DFT results

Compound	Space group	Case	Functional	Remark	Result
KClF2	R-3m	-	HSE06	-	computed band gap 5.3 eV
IrY₂Ge	-	thin (010)-oriented layer, with a thickness of about 8 Å, orientation given in the ordered crystal's own axes	r2SCAN	-	work function 3.6 eV
Cd₃MgSe₃Te	P3m1, no. 156	Br_Se (site 3 of 3), 1 out of 12	r2SCAN	-	substitution energy 0.9 eV
SnPb₄SSe₄ (100)	I4/m, no. 87	d_slab = 19.1 Å	r2SCAN	-	ionization potential 4.6 eV
InZr₄Ge	P4/mcc, no. 124	-	LDA	-	density of states within about 0.4 eV of the Fermi level 0.954 states/eV per atom
In2Ga2PAs3	Pm	Mg substituting for Ga (next to 3 As and 1 P), 12.5% Mg	HSE06	-	computed widest gap near the Fermi level 0.839 eV; computed gap between filled and empty levels 0.000 eV
Re₂SSeTe₂	P1̄, no. 2	freestanding sheet, 1-layer-thick film	HSE06+D3(BJ)	-	computed smallest direct gap 1.688 eV; hole mass (harmonic mean over directions) 2.486 m_e
Zn₂SrK₂S₄	C2/m, no. 12	neutral V_K, 27-atom simulation cell	PBEsol	doubtful	computed widest gap near the Fermi level 2.355 eV